Calculated properties

titanium platinum bismuth antimonide (Ti3Pt4Bi2Sb2) (I-42m, #121) (600 K) was studied in r2SCAN, where its wavenumber below which vibrational modes carry 50% of the heat current equals 37 1/cm and its wavenumber below which vibrational modes carry 90% of the heat current equals 79 1/cm.
lithium calcium vanadium fluoride (LiCaVF6) (P312, #149) (300 K) was studied in r²SCAN+U, where its cubic-to-harmonic force ratio in percent at classical thermal displacements equals 21, its percent 4-phonon contribution to τ⁻¹ of heat-carrying phonons equals 8 and its percent of lattice heat conduction due to interband phonon tunneling equals 18.
Within r²SCAN+rVV10, La2Br5 (P21/m) (at 600 K) is found to have an intragrain lattice thermal conductivity along a for a grain size of 100 nm of 0.47 W/(m·K), a κ_L ∥ b (within one 100 nm grain) of 0.86 W/(m·K) and a lattice contribution to the thermal conductivity along c within one grain of size 100 nm of 0.60 W/(m·K).
ZnS (P63mc) was studied in r2SCAN, where its frequency ω of the strongest infrared-active mode equals 273 1/cm, its integrated intensity of the strongest infrared absorption band equals 352 km/mol, its IR intensity summed over all modes equals 536 km/mol and its maximum polar LO phonon wavenumber equals 343 1/cm. When ZnS (cubic, F-43m) is measured, the zone-centre LO phonon is 352 cm⁻¹ (300 K).
SnGe3O8 (Immm, #71) was studied in r2SCAN, where its per-axis u_rms of O at T = 0 K equals 5.0 pm, its per-axis u_rms of O at T = 300 K equals 6.5 pm, its per-axis u_rms of Ge at T = 0 K equals 3.2 pm, its per-axis u_rms of Ge at T = 300 K equals 5.2 pm, its per-axis u_rms of Sn at T = 0 K equals 2.8 pm and its per-axis u_rms of Sn at T = 300 K equals 5.0 pm.
Within r²SCAN+rVV10, 1T-silicon ditelluride (300 K) is found to have a wavenumber below which vibrational modes carry 50% of the heat current of 49 1/cm and a wavenumber below which vibrational modes carry 90% of the heat current of 92 1/cm.
Within PBEsol+SOC, hafnium zirconium carbide (HfZr2C3) (P-3m1, #164) is found to have a TCR at 300 K of 0.52 % per K, a resistivity ρ at T = 77 K of 0.87 μΩ·cm, a lowest 8 nm nanowire resistivity among the three axes at 300 K of 58 μΩ·cm, a current-weighted average electron MFP ⟨ℓ⟩ at 300 K of 25 nm, a Drude lifetime τ_D at T = 300 K of 32 fs and a Wiedemann–Franz estimate of κ_e at T = 300 K of 48 W/(m·K).
Within r2SCAN, ZnSnTeO6 (P321, #150) is found to have a one-dimensional r.m.s. amplitude of vibration of zinc atoms at 0 K of 0.044 Å, a one-dimensional r.m.s. amplitude of vibration of tin atoms at 0 K of 0.030 Å, a one-dimensional r.m.s. amplitude of vibration of tellurium atoms at 0 K of 0.028 Å and a one-dimensional r.m.s. amplitude of vibration of oxygen atoms at 0 K of 0.053 Å.